crystal, method, remark, "binding energy at the most stable site, relative to the free atom (positive = bound) [eV]", "energy at the top of the pass-through barrier, relative to the atom far from the sheet [eV]", energy change from an adatom on the pristine sheet to the most stable site [eV], "transition-state energy of through-layer migration, adatom on the pristine layer as reference [eV]"
one indium atom on an unsupported 1H-MoS₂ monolayer with two neighbouring columns of sulfur removed, HSE06+rVV10 on r2SCAN+rVV10 geometries, the same calculation in r2SCAN+rVV10 missed its lab check, 3.14, -0.77, -1.65, 0.72
isolated Ga atom on free-standing monolayer 1H-MoS₂ containing a tilt grain boundary of misorientation angle 21.8° made of 5- and 7-membered rings with S-S homoelemental bonds, rev-vdW-DF2 on r2SCAN+rVV10 geometries, the same calculation in r2SCAN+rVV10 missed its lab check, 2.38, -1.02, -1.06, 0.30